At the PBEsol level, Ca2IrPtN2 (Pmmm) shows a bulk modulus of 123 GPa.
At the MACE-MPA-0 (machine-learned potential) level, TaV2N3 (P4/mmm) shows a bulk modulus of 254 GPa.
At the PET-OMat-S (machine-learned potential) level, LaHfAu2Ga2 (P-6m2) shows a bulk modulus of 94 GPa.
At the SOGGA level, CsNa2Bi (Fm-3m) shows a bulk modulus of 17 GPa.
At the PBEsol level, Mg2SnGeO6 (R3) shows a bulk modulus of 160 GPa.
At the PBEsol level, In5N2PAs2 (R3m) shows a bulk modulus of 73 GPa.
At the PBEsol level, KNaTeCl6 (P312) shows a bulk modulus of 11 GPa.
At the PBEsol level, TaNbAg (P4/nmm) shows a bulk modulus of 179 GPa.